DFT-PBEsol predicts that interstitial Si in zinc-blende ZnS (F-43m) (in the lowest form on its migration path) (remark: a rival form or path lies close; not checked against measurements) has a P_min (q = 0), lowest principal value of the elastic dipole tensor P_ij (P > 0 for expansion) of 11.0 eV, a median of the three elastic dipole tensor eigenvalues for the defect with charge 0 (positive when the crystal tends to expand) of 13.1 eV and an elastic dipole tensor, max. principal value (q = 0, > 0 for expansion) of 14.6 eV.
DFT-r2SCAN gives a defect pair of a beryllium atom occupying a gallium lattice site and a carbon atom occupying an oxygen lattice site in beta-Ga2O3 (C2/m) (lowest-energy structure taken separately for each charge) (remark: not checked against measurements) a min eig(P_ij), elastic dipole tensor, q = +1, E_F − E_VBM = 0 (positive for expansion) of -0.2 eV, an elastic dipole tensor, middle principal component, q = +1, E_F at VBM, positive if the defect expands the lattice of 3.4 eV and a highest principal component of the elastic dipole tensor, P_max (charge state +1, Fermi level at the valence band maximum, positive for expansion of the host) of 9.7 eV.
DD-r2SCAN gives a defect pair of a nitrogen atom occupying an oxygen lattice site and a tin atom occupying a hafnium lattice site in baddeleyite-type HfO2 (lowest-energy structure taken separately for each charge) (remark: the supercell may bias an open shell's anisotropy; not checked against measurements) a min eig(P_ij), elastic dipole tensor, q = +2, E_F − E_VBM = 0 (positive for expansion) of -2.3 eV, an elastic dipole tensor, middle principal component, q = +2, E_F at VBM, positive if the defect expands the lattice of 4.1 eV and a highest principal component of the elastic dipole tensor, P_max (charge state +2, Fermi level at the valence band maximum, positive for expansion of the host) of 9.6 eV.
DFT-HSE06 gives a defect pair of a calcium atom occupying a zirconium lattice site and hydrogen in an interstitial position in monoclinic ZrO2 (P21/c) (lowest-energy structure taken separately for each charge) (remark: the pair may not be bound; not checked against measurements) a min eig(P_ij), elastic dipole tensor, q = -3, E_F − E_VBM = 0 (positive for expansion) of 5.3 eV, an elastic dipole tensor, middle principal component, q = -3, E_F at VBM, positive if the defect expands the lattice of 12.5 eV and a highest principal component of the elastic dipole tensor, P_max (charge state -3, Fermi level at the valence band maximum, positive for expansion of the host) of 22.5 eV.
DFT-r2SCAN gives a defect pair of an antimony atom occupying a silicon lattice site and a silicon vacancy in 3C-SiC (F-43m) (in the lowest-lying minimum on its diffusion path) (remark: not checked against measurements) a min eig(P_ij), elastic dipole tensor, q = +1, E_F − E_VBM = 0 (positive for expansion) of -20.8 eV, an elastic dipole tensor, middle principal component, q = +1, E_F at VBM, positive if the defect expands the lattice of 0.8 eV and a highest principal component of the elastic dipole tensor, P_max (charge state +1, Fermi level at the valence band maximum, positive for expansion of the host) of 14.0 eV.
DFT-r2SCAN predicts that a defect pair of a hafnium atom occupying an aluminum lattice site and a silicon atom occupying an aluminum lattice site in θ-Al2O3 (C2/m) (lowest-energy structure taken separately for each charge) (remark: the supercell may bias an open shell's anisotropy; not checked against measurements) has a min eig(P_ij), elastic dipole tensor, q = -1, E_F − E_VBM = 0 (positive for expansion) of 11.2 eV, an elastic dipole tensor, middle principal component, q = -1, E_F at VBM, positive if the defect expands the lattice of 16.1 eV and a highest principal component of the elastic dipole tensor, P_max (charge state -1, Fermi level at the valence band maximum, positive for expansion of the host) of 29.2 eV.
DFT-HSE06 predicts that a defect pair of a magnesium atom occupying an aluminum lattice site and a zirconium atom occupying an aluminum lattice site in AlN (lowest-energy structure taken separately for each charge) (remark: not checked against measurements) has a min eig(P_ij), elastic dipole tensor, q = -1, E_F − E_VBM = 0 (positive for expansion) of 5.0 eV, an elastic dipole tensor, middle principal component, q = -1, E_F at VBM, positive if the defect expands the lattice of 26.0 eV and a highest principal component of the elastic dipole tensor, P_max (charge state -1, Fermi level at the valence band maximum, positive for expansion of the host) of 27.6 eV.
DFT-HSE06 gives a defect pair of an yttrium atom occupying a hafnium lattice site and an yttrium atom occupying a zirconium lattice site in ordered Hf0.5Zr0.5O2 (Pc) (atomically ordered alloy, global-minimum geometry for each charge state q) (remark: the pair may not be bound; not checked against measurements) a min eig(P_ij), elastic dipole tensor, q = -2, E_F − E_VBM = 0 (positive for expansion) of 12.9 eV, an elastic dipole tensor, middle principal component, q = -2, E_F at VBM, positive if the defect expands the lattice of 20.1 eV and a highest principal component of the elastic dipole tensor, P_max (charge state -2, Fermi level at the valence band maximum, positive for expansion of the host) of 26.9 eV.
DFT-r2SCAN predicts that a defect pair of carbon on a lattice site and tellurium on a lattice site in Si (lowest-energy structure taken separately for each charge) has a min eig(P_ij), elastic dipole tensor, q = +1, E_F − E_VBM = 0 (positive for expansion) of -8.5 eV, an elastic dipole tensor, middle principal component, q = +1, E_F at VBM, positive if the defect expands the lattice of -8.5 eV and a highest principal component of the elastic dipole tensor, P_max (charge state +1, Fermi level at the valence band maximum, positive for expansion of the host) of 7.4 eV.
DFT-r2SCAN predicts that Ge on Ga's site next to Zn on Ga's site in wurtzite GaN (P63mc) (in its lowest form at each charge) (remark: not checked against measurements) has a P_min (q = 0), lowest principal value of the elastic dipole tensor P_ij (P > 0 for expansion) of 0.2 eV, a median of the three elastic dipole tensor eigenvalues for the defect with charge 0 (positive when the crystal tends to expand) of 0.4 eV and an elastic dipole tensor, max. principal value (q = 0, > 0 for expansion) of 0.8 eV.
DFT-r2SCAN gives a defect pair of a germanium atom occupying a silicon lattice site and a nitrogen vacancy in β-Si3N4 (lowest-energy structure taken separately for each charge) (remark: not checked against measurements) a min eig(P_ij), elastic dipole tensor, q = +1, E_F − E_VBM = 0 (positive for expansion) of -7.6 eV, an elastic dipole tensor, middle principal component, q = +1, E_F at VBM, positive if the defect expands the lattice of 1.0 eV and a highest principal component of the elastic dipole tensor, P_max (charge state +1, Fermi level at the valence band maximum, positive for expansion of the host) of 15.1 eV.
DFT-PBEsol gives molybdenum in an interstitial position in GaAs (in the lowest-lying minimum on its diffusion path) (remark: the same calculation in r2SCAN missed its lab check) a min eig(P_ij), elastic dipole tensor, q = +2, E_F − E_VBM = 0 (positive for expansion) of 4.8 eV, an elastic dipole tensor, middle principal component, q = +2, E_F at VBM, positive if the defect expands the lattice of 5.1 eV and a highest principal component of the elastic dipole tensor, P_max (charge state +2, Fermi level at the valence band maximum, positive for expansion of the host) of 5.1 eV.
DD-r2SCAN gives a defect pair of antisite nitrogen on the oxygen sublattice and hydrogen in an interstitial position in Si2N2O (Cmc21) (lowest-energy structure taken separately for each charge) (remark: not checked against measurements) a P_min (q = 0), lowest principal value of the elastic dipole tensor P_ij (P > 0 for expansion) of -1.7 eV, a median of the three elastic dipole tensor eigenvalues for the defect with charge 0 (positive when the crystal tends to expand) of 0.6 eV and an elastic dipole tensor, max. principal value (q = 0, > 0 for expansion) of 3.9 eV.
DFT-r2SCAN predicts that a defect pair of a phosphorus atom occupying a germanium lattice site and an yttrium atom occupying a germanium lattice site in alpha-quartz GeO2 (lowest-energy structure taken separately for each charge) (remark: not checked against measurements) has a P_min (q = 0), lowest principal value of the elastic dipole tensor P_ij (P > 0 for expansion) of -1.2 eV, a median of the three elastic dipole tensor eigenvalues for the defect with charge 0 (positive when the crystal tends to expand) of 3.4 eV and an elastic dipole tensor, max. principal value (q = 0, > 0 for expansion) of 8.8 eV.
DD-r2SCAN predicts that a defect pair of beryllium on a lattice site and nitrogen on a lattice site in diamond (C) (lowest-energy structure taken separately for each charge) has a min eig(P_ij), elastic dipole tensor, q = +1, E_F − E_VBM = 0 (positive for expansion) of 7.7 eV, an elastic dipole tensor, middle principal component, q = +1, E_F at VBM, positive if the defect expands the lattice of 7.7 eV and a highest principal component of the elastic dipole tensor, P_max (charge state +1, Fermi level at the valence band maximum, positive for expansion of the host) of 16.1 eV.
DFT-PBEsol gives germanium in an interstitial position in fluorite CaF2 (in the lowest-lying minimum on its diffusion path) (remark: not checked against measurements) a P_min (q = 0), lowest principal value of the elastic dipole tensor P_ij (P > 0 for expansion) of 18.3 eV, a median of the three elastic dipole tensor eigenvalues for the defect with charge 0 (positive when the crystal tends to expand) of 18.3 eV and an elastic dipole tensor, max. principal value (q = 0, > 0 for expansion) of 18.7 eV.
DFT-HSE06 gives Ni on Hf's site in HfSiO4 (I41/amd) (in its lowest form at each charge) (remark: the supercell may bias an open shell's anisotropy; not checked against measurements) a P_min (q = 0), lowest principal value of the elastic dipole tensor P_ij (P > 0 for expansion) of -3.1 eV, a median of the three elastic dipole tensor eigenvalues for the defect with charge 0 (positive when the crystal tends to expand) of 4.8 eV and an elastic dipole tensor, max. principal value (q = 0, > 0 for expansion) of 12.3 eV.
DFT-r2SCAN predicts that a defect pair of a sulfur atom occupying an oxygen lattice site and an oxygen vacancy in rhombohedral LaAlO3 (in the lowest-lying minimum on its diffusion path) (remark: rough, as the host's stress is far from linear; a rival form or path lies close; not checked against measurements) has a min eig(P_ij), elastic dipole tensor, q = +2, E_F − E_VBM = 0 (positive for expansion) of 14.2 eV, an elastic dipole tensor, middle principal component, q = +2, E_F at VBM, positive if the defect expands the lattice of 20.6 eV and a highest principal component of the elastic dipole tensor, P_max (charge state +2, Fermi level at the valence band maximum, positive for expansion of the host) of 27.4 eV.
DFT-r2SCAN gives a defect pair of a nitrogen atom occupying a phosphorus lattice site and antisite phosphorus on the indium sublattice in InP (lowest-energy structure taken separately for each charge) (remark: the pair may not be bound) a min eig(P_ij), elastic dipole tensor, q = +2, E_F − E_VBM = 0 (positive for expansion) of -15.0 eV, an elastic dipole tensor, middle principal component, q = +2, E_F at VBM, positive if the defect expands the lattice of -13.7 eV and a highest principal component of the elastic dipole tensor, P_max (charge state +2, Fermi level at the valence band maximum, positive for expansion of the host) of -7.0 eV.
DD-r2SCAN predicts that a defect pair of bismuth on a lattice site and bismuth on a lattice site in Ge (lowest-energy structure taken separately for each charge) has a P_min (q = 0), lowest principal value of the elastic dipole tensor P_ij (P > 0 for expansion) of 12.7 eV, a median of the three elastic dipole tensor eigenvalues for the defect with charge 0 (positive when the crystal tends to expand) of 16.0 eV and an elastic dipole tensor, max. principal value (q = 0, > 0 for expansion) of 16.0 eV.
DD-r2SCAN gives a nickel atom occupying a magnesium lattice site in MgO (lowest-energy structure taken separately for each charge) (remark: the supercell may bias an open shell's anisotropy; not checked against measurements) a min eig(P_ij), elastic dipole tensor, q = +1, E_F − E_VBM = 0 (positive for expansion) of -3.6 eV, an elastic dipole tensor, middle principal component, q = +1, E_F at VBM, positive if the defect expands the lattice of -3.6 eV and a highest principal component of the elastic dipole tensor, P_max (charge state +1, Fermi level at the valence band maximum, positive for expansion of the host) of 0.7 eV.
DFT-r2SCAN predicts that a defect pair of a gallium atom occupying a silicon lattice site and a gallium atom occupying a silicon lattice site in quartz (SiO2) (P3221) (lowest-energy structure taken separately for each charge) (remark: the pair may not be bound; not checked against measurements) has a min eig(P_ij), elastic dipole tensor, q = -2, E_F − E_VBM = 0 (positive for expansion) of 1.7 eV, an elastic dipole tensor, middle principal component, q = -2, E_F at VBM, positive if the defect expands the lattice of 3.5 eV and a highest principal component of the elastic dipole tensor, P_max (charge state -2, Fermi level at the valence band maximum, positive for expansion of the host) of 6.1 eV.
DD-r2SCAN predicts that a scandium atom occupying a gallium lattice site in CuAu-I ordered In0.5Ga0.5As (P-4m2) (atomically ordered alloy, global-minimum geometry for each charge state q) (remark: not checked against measurements) has a P_min (q = 0), lowest principal value of the elastic dipole tensor P_ij (P > 0 for expansion) of 3.4 eV, a median of the three elastic dipole tensor eigenvalues for the defect with charge 0 (positive when the crystal tends to expand) of 5.4 eV and an elastic dipole tensor, max. principal value (q = 0, > 0 for expansion) of 5.4 eV.